Simulation summary

## Sc3NiAu2 (space group P-3m1), Pt substituting for Au (site 3 of 3), 25% Pt
rVV10 results
density of states within about 0.4 eV of the Fermi level: 0.807 states/eV per atom